First-principles data

NaCo2InSe4 (P-3m1) was studied in r²SCAN+rVV10, where its maximum magnetic moment on an individual atom equals 2.30 Bohr magnetons, its saturation magnetization equals 0.00 T and its min(E_non-FM) − E_FM equals -119 meV per magnetic atom.
Sc2BeGeSi (Cmmm) was studied in DFT (r2SCAN), where its bulk modulus B_0 equals 102 GPa.
LiVPO3F4 (P1) was studied in r²SCAN+U, where its theoretical density equals 2.58 g/cm^3 and its energy relative to the most stable decomposition products equals 48 meV per atom.
Within DFT (r2SCAN), SrFe2P2 (I4/mmm) is found to have a maximum magnetic moment on an individual atom of 2.43 Bohr magnetons, a saturation magnetization of 0.00 T, an abs(P(E_F)) of 0.0 % and a min(E_non-FM) − E_FM of -169 meV per magnetic atom.